According to HSE06+D3, TeSeO4 (P2_1, #4) has a net magnetization of 0.0 Bohr magnetons per atom.